We ran r²SCAN with semicore states on an In atom (bonded to 6 O at 2.05 to 2.59 Å) in amorphous In-Ga oxide (In:Ga = 1:1) (defect-free, quenched sample 5) (remark: such values missed their lab check, which had only other elements; a learned potential made the glass; the sign means little, as η is near 1) and found that its ¹¹⁵In quadrupolar coupling constant C_Q is 86 MHz.
When Ti replacing Si adjacent to the C self-interstitial in 4H-CSi (4H polytype, charge +1, spin 1/2, on the quasi-cubic site of Si, about Cs symmetry, nucleus: Si with 4 C at 1.86 to 1.93 Å, 4.54 Å from the atom with the most spin) is calculated with r²SCAN on HSE06 geometries (remark: this charge is never the stable one), the Voronoi spin population of the atom is 0.021 electrons.
When Fe replacing Ga adjacent to In replacing Ga in GaN (total spin moment of 4 μB in the +1 charge state and 5 μB in the 0 charge state) is calculated with HSE06 (remark: from an extrapolated curve; such barriers missed their lab check, and real ones can be far lower), the hole capture barrier E_b (classical, CCD, initial charge state q = 0) is 0.07 eV and the Marcus activation energy for hole capture by the defect in charge state 0 is 0.08 eV.
We ran r²SCAN on an O atom (neighbours Zn at 1.91 Å (which has 4 O), Zn at 1.94 Å (3 O), Zn at 2.00 Å (3 O), In at 2.16 Å (5 O); 2.59 Å from the defect) at an O vacancy holding one H (charge +1; as H on metal; the missing O was bonded to 1 In and 3 Zn; nearest metals Zn at 2.0 Å, Zn at 2.1 Å, In at 2.4 Å, Zn at 2.8 Å and Zn at 3.4 Å) in amorphous In-Zn oxide (In:Zn = 1:3) (remark: such values missed their lab check; a learned potential made the glass) and found that its C_Q (e²qQ/h) of ¹⁷O is -1.52 MHz and its EFG tensor asymmetry is 0.71.
When Si on C's site near the interface of nitrided SiO2 on the polar faces of 4H-SiC (3.1 Å into the 4H-SiC from interface 2, the C face, (000-1), of 4H-SiC against nitrided SiO2, at a site bonded to 4 Si) is calculated with HSE06 (remark: one site in one model; includes a wider rearrangement of the stack; not converged with the cell's size; this method missed its lab check; includes rebonding), the configuration-coordinate difference ΔQ between the +4 and +1 charge states is 8.9 amu^½ Å.
When K replacing Al in cubic ordered AlSb0.125As0.875 (space group F-43m, cubic) (ordered alloy, 16e Wyckoff site, 4-fold As coordination, average bond length 2.48 Å) is calculated with DD-RSH-CAM, the nearest-neighbor K-As distance (charge state +1) is 2.96 angstrom, the distance of the K atom from the lattice site, charge +1 is 0.54 angstrom, the nearest-neighbor K-As distance (charge state 0) is 2.89 angstrom, the distance of the K atom from the lattice site, charge 0 is 0.97 angstrom, the nearest-neighbor K-As distance (charge state -1) is 2.84 angstrom and the distance of the K atom from the lattice site, charge -1 is 0.64 angstrom.
We ran PBEsol on rescaled r²SCAN geometries on a substrate-free layer, 0.73 nm thick, parallel to the (100) plane of cubic OsSi (space group Pm-3m, cubic) (conduction along [010] at 300 K, 5 layers of atoms, each face ending in silicon) (remark: not checked against measurements; a lower magnetic state may have been missed; functionals differ widely on its moments) and found that its conductance per unit width in the ballistic limit is 9.34 G₀/nm, its specific ballistic conductance G_b/A is 0.986 ×10¹⁵ S/m², its ballistic G/A as a fraction of the bulk value is 2.22 and its σ/σ_bulk (same constant τ) is 0.738.
We ran r²SCAN on Re diffusion by exchange with a vacancy in tetragonal Si2W (space group I4/mmm, tetragonal) (occupying the W lattice site, associated with a missing W atom) (remark: a structure wasn't relaxed in its final electronic state) and found that its m_Re at the TS is 0 μB, its defect relaxation volume in the saddle-point configuration is 6.8 Å3, its minimum Re-Si distance at the transition state is 2.55 angstrom and its minimum Re-W distance at the transition state is 3.13 angstrom.
When 6L WSe2 with layer sequence AbA–BcB–AbA–CaC–BcB–CaC (bottom to top) (site letters run upward through the stack, cations lowercase and anions uppercase) is calculated with r²SCAN+rVV10 (remark: not checked against measurements), the areal binding energy per interlayer interface is 21.92 meV Å⁻².
When the reactant complex of the gas-phase oxidative addition Rh(acac) + H2S → RhH(acac)(SH) (triplet; acac: acetylacetonate) is calculated with r²SCAN-D4//ωB97X-D3(BJ) (remark: not checked against measurements; a ground state's spin is unsure), the H − H(separated reactants) at 298 K is -125.2 kJ/mol.
When Al replacing Zr adjacent to Cl replacing O in baddeleyite (O2Zr) (charge +1, spin 1/2, on the O site with 3 Zr at a mean 2.09 Å, about C1 symmetry, nucleus: O with 3 Zr at 2.06 to 2.15 Å, 2.73 Å from the atom with the most spin) is calculated with HSE06 (remark: this charge is never the stable one), the N_p↑ − N_p↓ in the atom's PAW sphere is 0.017 electrons.
We ran harmonic transition-state theory on r²SCAN+rVV10//rev-vdW-DF2 on the reaction Si3H8* → SiH3SiH2* + SiH3* on Si-terminated PtSi(011) (axes b < a < c) precovered with 5.1 F per nm² (A = 1.58 nm²) (remark: the same calculation in rev-vdW-DF2 missed its lab check on clean surfaces' barriers; it may split as it lands; the barrier may be too high, as the path starts above the reactants' lowest state; the surface itself rearranges; the layer rearranges into a higher form than its reference, and a lower one may exist) and found that its log10(k_f/s⁻¹) at 200 °C is -26.7, its log10(k_f/s⁻¹) at 300 °C is -19.7 and its log10(k_f/s⁻¹) at 400 °C is -14.8.
When C replacing Si adjacent to Ti replacing Si in beta-N4Si3 (charge -3, spin 1/2, about C1 symmetry, nucleus: Ti with 4 N at 1.91 to 2.07 Å, part of the defect and with the most spin) is calculated with DD-PBE0 on HSE06 geometries, the Voronoi spin population of the atom is 0.906 electrons.
We ran r²SCAN+rVV10//rev-vdW-DF2 on MoCl5* ⟶ MoCl4* + Cl* on a 7.4 nm⁻² Cl-precovered, Si-terminated Mo3Si(110) surface (A = 1.35 nm²) (remark: the same calculation in rev-vdW-DF2 missed its lab check on clean surfaces' barriers; the layer rearranges into a higher form than its reference, and a lower one may exist; it binds differently on the clean surface) and found that its change in apparent activation energy relative to the clean surface, both measured from the gas phase is 3.49 eV.
When interstitial F in bixbyite In2O3 (space group Ia-3) (charge -1, C3 symmetry) is calculated with RPBE at r²SCAN's lattice, the mean F–In distance over 3 neighbors of the defect F atom in a 80-site cell with one k-point is 2.230 angstrom.
When an added O atom (bonded to 1 H at 0.96 Å and 1 Si at 1.64 Å with an angle of 125°; 0.2 Å into the amorphous SiO2 from the interface) at a Si dangling bond (backed by three Si) with added OH (charge 0; 0.1 Å into the Si from the interface) in a stack of nitrided SiO2/Si(001) is calculated with PBEsol ΔSCF on HSE06 geometries (remark: atoms' shifts narrowly missed their lab check; one small model of the interface), the O 1s core-level shift with respect to the mean binding energy in the interior of a-SiO2 without the defect is -1.13 eV, the oxygen 1s chemical shift excluding final-state screening, referred to the average photoemission line inside the amorphous SiO2 film without the defect is -0.39 eV and the core-hole relaxation contribution to the O 1s chemical shift vs. the defect-free a-SiO2 interior average is -0.74 eV.
We ran HSE06 on Ni on Sc's site in cubic Sc2O3 (space group Ia-3) (on the 8a site with 6 O neighbours at a mean 2.12 Å) and found that its nearest-neighbor Ni-O distance (charge state -1) is 2.14 angstrom, its distance of the Ni atom from the lattice site, charge -1 is 0.00 angstrom, its nearest-neighbor Ni-O distance (charge state -2) is 1.99 angstrom and its distance of the Ni atom from the lattice site, charge -2 is 0.87 angstrom.
When wurtzite AlN with Zn on 8.33% of the cation sites and Ge on 8.33% of the cation sites (stress-free, one quasi-random Al40Zn4Ge4N48 cell, lowest unconstrained path found for polarization reversal in 48 formula units) is calculated with LDA (remark: not checked against measurements), the polarization switching barrier is 94.0 meV per formula unit.
We ran binary-encounter-Bethe (BEB) theory on G0W0 levels//ωB97X-D3(BJ) on gaseous CrOCl4 (name: tetrachlorooxochromium) (remark: not checked against measurements; spin-contaminated) and found that its total electron-impact ionization cross section at 100 eV is 17.6 Å², its total electron-impact ionization cross section at 200 eV is 14.1 Å², its total electron-impact ionization cross section at 500 eV is 8.38 Å² and its total electron-impact ionization cross section at 1000 eV is 5.10 Å².
We ran transition-state theory on HSE06-D3(BJ)//r²SCAN+rVV10 on the reaction H2Se(g) → SeH* + H* (dissociative adsorption; SeH goes to the Ge adatom and H to the Ge rest atom) at an adatom and the nearest rest atom (bare Ge and bare Ge) on adatom-reconstructed clean Ge(111)-2×2 (surface supercell of 1.66 nm²) (remark: r2SCAN+rVV10 missed its lab check on barriers) and found that its log10 r (r in s⁻¹ per free site), from the gas phase at 1 Torr and 300 °C is 4.6, its log10 r (r in s⁻¹ per free site), from the gas phase at 1 Torr and 400 °C is 4.2, its log10 r (r in s⁻¹ per free site), from the gas phase at 1 Torr and 500 °C is 3.9, its log10 of the rate constant in s⁻¹ from the adsorbed state at 300 °C is 10.2, its log10 of the rate constant in s⁻¹ from the adsorbed state at 400 °C is 10.3 and its log10 of the rate constant in s⁻¹ from the adsorbed state at 500 °C is 10.3.
When an F atom (in a molecule with no bond to the surface; bonded to Cl) of intact adsorbed ClF3 on α-cristobalite SiO2(101) with 2.4 OSiMe3 and 2.4 OH per nm² (coverage 0.61 per nm²) is calculated with r²SCAN on r²SCAN+rVV10 geometries (remark: one of several forms of this termination; at best metastable, as a reacted form is lower; less sure, as electrons probably drifted into a level that the hole pulls down; a charge-transfer final state, so the main line may lie higher), the q_Bader(F) with the core hole (hole charge included) is 0.10 e and the screening electrons gained by the adsorbate with the core hole (Bader count, which overstates charge transfer) is 0.57.
When an MFM capacitor at V = 0 (film: Pca21 ZrO2 (001), both electrodes: IrO2 (100) with O termination) (8 cation planes thick, rutile IrO2 strained to fit the film, single domain, polarization counted from cubic fluorite, polarized from bottom to top, with one O moved from the film's outermost layer into the electrode at the top interface, one per 80 Å², neutral cell) is calculated with r²SCAN+rVV10 (remark: this method missed its lab check; an electrode reconstructed; the film didn't stay uniform, so its phase and any polarization are only the starting ones), the total-energy change for uptake of that oxygen atom by the electrode is 5.89 eV.
We ran r²SCAN+rVV10 on the reaction Zr-O + NH3 → Zr-NH2 + H-O of one molecule with one Zr-O bond in a-ZrSiO4 (averaged over 3 representative bonds) (remark: barely checked against measurements; a learned potential made the glass; probably about 0.2 eV too low, to judge by coupled cluster on molecules; the search is unsure in glasses with a metal; at some sites the attacked bond doesn't fully break; at some sites it includes a lasting rearrangement of the glass) and found that its saddle-point energy (isolated molecule + pristine glass taken as zero) is 2.02 eV.
We ran HSE06 on r²SCAN geometries on an O atom (bonded to 1 In and 3 Zn; 2.84 Å from the defect) at an O vacancy with one H 2.2 Å away (charge -1; as H on metal; the missing O was bonded to 1 In, 1 Ga and 2 Zn; the metals nearest to the vacant site are Zn at 1.4 Å, Ga at 1.5 Å, Zn at 2.0 Å, In at 2.4 Å and Zn at 3.4 Å) in In-Ga-Zn oxide (amorphous, 4:2:3 metal atomic ratio) (remark: such values missed their lab check; a learned potential made the glass; it may ionize in a larger cell; metals trap two of the electrons, and in HSE06 such forms are almost never as stable as charge +1) and found that its C_Q (e²qQ/h) of ¹⁷O is 2.53 MHz.